formula; case; method; remark; solute binding energy at the most stable site relative to a substitutional site in bulk IrAl, negative if bound [eV]
Zr_Al at the Σ3 (111)[1-10] STGB in CsCl-type IrAl; one solute atom per 0.62 nm²; DFT-r2SCAN; not checked against measurements; -2.49
Si substituting for Al at the coincidence interface of IrAl(110) with Ta-terminated WC-type TaN(0001); one solute atom per 1.14 nm², matched at 9:16 surface cells, rotated by 5.9°, TaN strained by -0.4% and -4.2%; DFT-r2SCAN; "not checked against measurements; an idealized interface, with no sites tried inside the TaN"; -1.04